{"compound": "the Al-terminated θ-CuAl2(110) / 3.3 C atoms per nm² / Al2-terminated θ-CuAl2(110) junction", "system": "listed from the bottom up, close-packed rows parallel", "method": "r2SCAN + Landauer transport", "remark": "this method missed its lab check on sharp joins of pure metals; an idealized interface", "areal resistance [fΩ m²]": 0.791, "⟨R⟩, average electron reflection probability [%]": 41.4, "Landauer conductance per unit area [×10¹⁵ S/m²]": 0.5242}
{"compound": "bcc Mo(110) / Al3-terminated C15 Al2Ca(111) junction", "system": "listed from the bottom up, matched at 12:3 surface cells, strained by up to 2.6%, close-packed rows parallel", "method": "PBEsol + Landauer transport", "remark": "the same calculation in r2SCAN missed its lab check on sharp joins of pure metals; an idealized interface", "areal resistance [fΩ m²]": 1.86, "electron reflection coefficient R (mean), bottom Mo side incidence [%]": 73.1, "mean electron reflection probability, upper Al2Ca side [%]": 46.9, "Landauer conductance per unit area [×10¹⁵ S/m²]": 0.3230}
{"compound": "Σ19 (532)[-111] symmetric tilt grain boundary in fcc Ir", "method": "PBEsol + Landauer transport", "remark": "the same calculation in r2SCAN missed its lab check", "areal resistance [fΩ m²]": 0.621, "⟨R⟩, average electron reflection probability [%]": 55.6, "Landauer conductance per unit area [×10¹⁵ S/m²]": 0.8948}
{"compound": "metal/barrier/metal stack of bcc Mo(110), 11 atomic planes of N-terminated NaCl-structure TiN(111), and bcc Mo(110)", "system": "listed from the bottom up, matched at 10:9:10 surface cells, strained by up to 0.9%, close-packed rows parallel", "method": "PBEsol + Landauer transport", "remark": "the same calculation in r2SCAN missed its lab check on sharp joins of pure metals; an idealized interface", "areal resistance [fΩ m²]": 2.10, "⟨R⟩, average electron reflection probability [%]": 71.5, "Landauer conductance per unit area [×10¹⁵ S/m²]": 0.3399}
{"compound": "Σ5 (210) twin boundary in B20 CoSi", "method": "r2SCAN + Landauer transport", "remark": "this method missed its lab check on pure metals' clean boundaries; sensitive to the cell, as the crystal has few channels; may not be converged", "areal resistance [fΩ m²]": 50.4, "⟨R⟩, average electron reflection probability [%]": 76.9, "Landauer conductance per unit area [×10¹⁵ S/m²]": 0.01525}
{"compound": "asymmetric 43.2° grain boundary (5 -8 4)/(-10 -2 1) (Σ35) in CsCl-type IrAl", "method": "PBEsol + spin-orbit coupling + Landauer transport", "remark": "the same calculation in r2SCAN missed its lab check on pure metals' clean boundaries; a form of nearly equal energy has another resistance; may not be converged", "areal resistance [fΩ m²]": 7.70, "mean probability of electron backscattering into the (5 -8 4) grain for incidence from that grain [%]": 70.0, "mean probability of electron backscattering into the (-10 -2 1) grain for incidence from that grain [%]": 71.2, "Landauer conductance per unit area [×10¹⁵ S/m²]": 0.09178}
{"compound": "bcc W(110)/F (7 atoms/nm²)/bcc W(110) interface", "system": "listed from the bottom up, close-packed rows parallel", "method": "r2SCAN + Landauer transport", "remark": "this method missed its lab check on sharp joins of pure metals; an idealized interface", "areal resistance [fΩ m²]": 1.22, "⟨R⟩, average electron reflection probability [%]": 49.4, "Landauer conductance per unit area [×10¹⁵ S/m²]": 0.4049}
{"compound": "Al/TiN/Al trilayer of fcc Al(111) and Ti-terminated rock-salt TiN(111), 7 atomic planes thick", "system": "listed from the bottom up, strained by up to 3.7%, close-packed rows parallel, the two leads twinned", "method": "PBEsol + Landauer transport", "remark": "the same calculation in r2SCAN missed its lab check on sharp joins of pure metals; an idealized interface", "areal resistance [fΩ m²]": 8.66, "⟨R⟩, average electron reflection probability [%]": 92.5, "Landauer conductance per unit area [×10¹⁵ S/m²]": 0.1068}
{"compound": "Mo substituting for Si at the asymmetric 60° grain boundary (-9 3 4)/(-5 -1 20) in C11b MoSi2", "system": "lowest arrangement found, 6.63 antisite atoms per nm²", "method": "r2SCAN + Landauer transport", "remark": "this method missed its lab check on pure metals' clean boundaries; a lower structure may exist; sensitive to the cell, as the crystal has few channels", "areal resistance [fΩ m²]": 37.1, "mean probability of electron backscattering into the (-9 3 4) grain for incidence from that grain [%]": 81.1, "mean probability of electron backscattering into the (-5 -1 20) grain for incidence from that grain [%]": 83.9, "Landauer conductance per unit area [×10¹⁵ S/m²]": 0.02222}
{"compound": "B20 CoSi(001) / 7 atomic planes of Ta-terminated rock-salt TaN(111) / B20 CoSi(001) junction", "system": "listed from the bottom up, matched at 5:12:5 surface cells, strained by up to 2.7%, each crystal's close-packed rows turned from the last one's by 7° then 7°", "method": "r2SCAN + Landauer transport", "remark": "this method missed its lab check on sharp joins of pure metals; an idealized interface; may not be converged; sensitive to the cell, as the crystal has few channels", "areal resistance [fΩ m²]": 52.2, "⟨R⟩, average electron reflection probability [%]": 78.3, "Landauer conductance per unit area [×10¹⁵ S/m²]": 0.01500}
{"compound": "[111] asymmetric tilt GB, 8.9°, (0 1 -1)/(1 5 -6), in fcc Cu", "method": "LAK + Landauer transport", "remark": "the same calculation in r2SCAN missed its lab check; a lower structure may exist; may depend on the cell's size; may not be converged", "areal resistance [fΩ m²]": 0.0541, "mean probability of electron backscattering into the (0 1 -1) grain for incidence from that grain [%]": 6.14, "mean probability of electron backscattering into the (1 5 -6) grain for incidence from that grain [%]": 5.73, "Landauer conductance per unit area [×10¹⁵ S/m²]": 1.096}
{"compound": "Σ3(55-4)/(-1-18)[1-10] asymmetric tilt GB in bcc Ta", "method": "LAK + Landauer transport", "remark": "the same calculation in r2SCAN missed its lab check", "areal resistance [fΩ m²]": 0.546, "mean probability of electron backscattering into the (55-4) grain for incidence from that grain [%]": 46.6, "mean probability of electron backscattering into the (-1-18) grain for incidence from that grain [%]": 48.5, "Landauer conductance per unit area [×10¹⁵ S/m²]": 0.8712}
{"compound": "(40-41) twin boundary of TaN with the WC structure", "method": "r2SCAN + Landauer transport", "remark": "this method missed its lab check on pure metals' clean boundaries; a lower structure may exist; sensitive to the cell, as the crystal has few channels; may not be converged", "areal resistance [fΩ m²]": 67.1, "⟨R⟩, average electron reflection probability [%]": 69.8, "Landauer conductance per unit area [×10¹⁵ S/m²]": 0.01040}
{"compound": "the Σ49 (853)[-111] symmetric tilt grain boundary in fcc Al", "method": "PBEsol + Landauer transport", "remark": "the same calculation in r2SCAN missed its lab check", "areal resistance [fΩ m²]": 0.325, "⟨R⟩, average electron reflection probability [%]": 32.6, "Landauer conductance per unit area [×10¹⁵ S/m²]": 1.001}
{"compound": "the fcc Ir(111) / 4 atomic planes of rock-salt TiN(001) / fcc Ir(111) junction", "system": "listed from the bottom up, matched at 16:11:16 surface cells, strained by up to 2.4%, each crystal's close-packed rows turned from the last one's by 4° then 4°, the two leads aligned", "method": "LAK + Landauer transport", "remark": "the same calculation in r2SCAN missed its lab check on sharp joins of pure metals; an idealized interface; a lower structure may exist", "areal resistance [fΩ m²]": 2.70, "⟨R⟩, average electron reflection probability [%]": 83.5, "Landauer conductance per unit area [×10¹⁵ S/m²]": 0.3094}
{"compound": "the asymmetric 55° grain boundary (-11 7 4 1)/(-3 4 -1 -6) in hcp Ru", "method": "r2SCAN + Landauer transport", "remark": "this method missed its lab check", "areal resistance [fΩ m²]": 0.834, "mean probability of electron backscattering into the (-11 7 4 1) grain for incidence from that grain [%]": 53.5, "mean probability of electron backscattering into the (-3 4 -1 -6) grain for incidence from that grain [%]": 60.6, "Landauer conductance per unit area [×10¹⁵ S/m²]": 0.6838}
{"compound": "structure with 2 atomic layers of bcc molybdenum (110) sandwiched between fcc iridium (111) leads", "system": "listed from the bottom up, matched at 15:14:15 surface cells, strained by up to 1.4%, each crystal's close-packed rows turned from the last one's by 11° then 11°, the two leads aligned", "method": "LAK + Landauer transport", "remark": "the same calculation in r2SCAN missed its lab check on sharp joins of pure metals; an idealized interface; a layer is distorted or partly rebuilt; a lower structure may exist", "areal resistance [fΩ m²]": 1.69, "⟨R⟩, average electron reflection probability [%]": 75.8, "Landauer conductance per unit area [×10¹⁵ S/m²]": 0.4477}
{"compound": "Σ51 (117)[1-10] symmetric tilt grain boundary in CsCl-type RuAl", "method": "r2SCAN + Landauer transport", "remark": "this method missed its lab check on pure metals' clean boundaries", "areal resistance [fΩ m²]": 0.678, "⟨R⟩, average electron reflection probability [%]": 46.6, "Landauer conductance per unit area [×10¹⁵ S/m²]": 0.6868}
{"compound": "asymmetric 51.7° grain boundary (6 -8 5)/(2 0 -1) (Σ25) in fcc Rh", "method": "PBEsol + Landauer transport", "remark": "the same calculation in r2SCAN missed its lab check", "areal resistance [fΩ m²]": 0.442, "mean probability of electron backscattering into the (6 -8 5) grain for incidence from that grain [%]": 49.2, "mean probability of electron backscattering into the (2 0 -1) grain for incidence from that grain [%]": 51.4, "Landauer conductance per unit area [×10¹⁵ S/m²]": 1.137}
{"compound": "Σ17 (223)[1-10] symmetric tilt grain boundary in CsCl-type NiAl", "method": "r2SCAN + Landauer transport", "remark": "this method missed its lab check on pure metals' clean boundaries", "areal resistance [fΩ m²]": 0.632, "⟨R⟩, average electron reflection probability [%]": 40.3, "Landauer conductance per unit area [×10¹⁵ S/m²]": 0.6375}
{"compound": "the bcc Mo(110) / Pmmn Cu3Al(100) junction", "system": "listed from the bottom up, matched at 10:3 surface cells, strained by up to 1.1%, each crystal's close-packed rows turned from the last one's by 5°", "method": "r2SCAN + Landauer transport", "remark": "this method missed its lab check on sharp joins of pure metals; an idealized interface", "areal resistance [fΩ m²]": 1.59, "electron reflection coefficient R (mean), bottom Mo side incidence [%]": 66.1, "mean electron reflection probability, upper Cu3Al side [%]": 61.9, "Landauer conductance per unit area [×10¹⁵ S/m²]": 0.4026}
{"compound": "Σ59 (3 3 10)[1-10] symmetric tilt grain boundary in bcc Mo", "method": "r2SCAN + Landauer transport", "remark": "this method missed its lab check; may not be converged", "areal resistance [fΩ m²]": 0.934, "⟨R⟩, average electron reflection probability [%]": 53.4, "Landauer conductance per unit area [×10¹⁵ S/m²]": 0.5715}
{"compound": "Si-terminated fluorite CoSi2(111) / C54 TiSi2(001) junction", "system": "listed from the bottom up, matched at 7:4 surface cells, strained by up to 2.3%, each crystal's close-packed rows turned from the last one's by 10°, with a the shortest axis and c the longest", "method": "r2SCAN + Landauer transport", "remark": "this method missed its lab check on sharp joins of pure metals; an idealized interface", "areal resistance [fΩ m²]": 2.24, "average interface reflection coefficient for electrons coming from the CoSi2 below [%]": 68.8, "mean electron reflection probability, upper TiSi2 side [%]": 48.9, "Landauer conductance per unit area [×10¹⁵ S/m²]": 0.2627}
{"compound": "Σ3 (112)[1-10] symmetric tilt grain boundary in fcc Ag", "method": "r2SCAN + Landauer transport", "remark": "this method missed its lab check; a lower structure may exist", "areal resistance [fΩ m²]": 0.0929, "⟨R⟩, average electron reflection probability [%]": 7.46, "Landauer conductance per unit area [×10¹⁵ S/m²]": 0.8032}
{"compound": "Si substituting for Ti at the asymmetric 82° grain boundary (-1 3 -2)/(-1 0 1) in C54 TiSi2", "system": "lowest arrangement found, 9.93 antisite atoms per nm², with a the shortest axis and c the longest", "method": "LAK + Landauer transport", "remark": "the same calculation in r2SCAN missed its lab check on pure metals' clean boundaries; a lower structure may exist", "areal resistance [fΩ m²]": 3.47, "mean probability of electron backscattering into the (-1 3 -2) grain for incidence from that grain [%]": 68.6, "mean probability of electron backscattering into the (-1 0 1) grain for incidence from that grain [%]": 69.3, "Landauer conductance per unit area [×10¹⁵ S/m²]": 0.1989}
{"compound": "the fcc Cu(001) / bcc W(001) junction", "system": "listed from the bottom up, matched at 8:5 surface cells, strained by up to 0.5%, each crystal's close-packed rows turned from the last one's by 18°", "method": "PBEsol + Landauer transport", "remark": "the same calculation in r2SCAN missed its lab check; an idealized interface", "areal resistance [fΩ m²]": 1.20, "electron reflection coefficient R (mean), bottom Cu side incidence [%]": 58.6, "electron reflection coefficient R (mean), top W side incidence [%]": 52.4, "Landauer conductance per unit area [×10¹⁵ S/m²]": 0.4620}
{"compound": "fcc Cu(001) / 4 atomic planes of rock-salt TiN(001) / fcc Cu(001) junction", "system": "listed from the bottom up, matched at 13:10:13 surface cells, strained by up to 2.4%, each crystal's close-packed rows turned from the last one's by 15° then 15°", "method": "r2SCAN + Landauer transport", "remark": "this method missed its lab check on sharp joins of pure metals; an idealized interface", "areal resistance [fΩ m²]": 2.15, "⟨R⟩, average electron reflection probability [%]": 70.3, "Landauer conductance per unit area [×10¹⁵ S/m²]": 0.3272}
{"compound": "Σ17 (410)/[001] symmetrical tilt grain boundary in fcc gold", "method": "PBEsol + spin-orbit coupling + Landauer transport", "remark": "the same calculation in r2SCAN missed its lab check", "areal resistance [fΩ m²]": 0.241, "⟨R⟩, average electron reflection probability [%]": 17.5, "Landauer conductance per unit area [×10¹⁵ S/m²]": 0.7279}
{"compound": "Σ3 (110)/(114)[1-10] asymmetric tilt grain boundary in rock-salt ZrN", "method": "PBEsol + Landauer transport", "remark": "the same calculation in r2SCAN missed its lab check on pure metals' clean boundaries", "areal resistance [fΩ m²]": 1.41, "mean probability of electron backscattering into the (110) grain for incidence from that grain [%]": 61.9, "mean probability of electron backscattering into the (114) grain for incidence from that grain [%]": 60.3, "Landauer conductance per unit area [×10¹⁵ S/m²]": 0.4334}
{"compound": "Σ59 (3 3 10)[1-10] symmetric tilt grain boundary in bcc Nb", "method": "LAK + Landauer transport", "remark": "the same calculation in r2SCAN missed its lab check", "areal resistance [fΩ m²]": 0.790, "⟨R⟩, average electron reflection probability [%]": 59.8, "Landauer conductance per unit area [×10¹⁵ S/m²]": 0.7571}
{"compound": "L12 Al3Sc(111) / about 10 Å of melt-quenched TaN / L12 Al3Sc(111) junction", "system": "the lowest in energy of 3 small samples, listed from the bottom up, close-packed rows parallel, the two leads twinned", "method": "PBEsol + Landauer transport", "remark": "the same calculation in r2SCAN missed its lab check on sharp joins of pure metals; a learned potential made the glass; the film has reacted with the leads", "areal resistance [fΩ m²]": 6.22, "⟨R⟩, average electron reflection probability [%]": 77.1, "Landauer conductance per unit area [×10¹⁵ S/m²]": 0.1239}
{"compound": "the Os2Al3-type Ru2Al3(110) / 8 O atoms per nm² / Os2Al3-type Ru2Al3(110) junction", "system": "listed from the bottom up, close-packed rows parallel", "method": "r2SCAN + Landauer transport", "remark": "this method missed its lab check on sharp joins of pure metals; an idealized interface; it has moments that may be an artifact; a lower structure may exist", "areal resistance [fΩ m²]": 6.73, "⟨R⟩, average electron reflection probability [%]": 77.6, "Landauer conductance per unit area [×10¹⁵ S/m²]": 0.1153}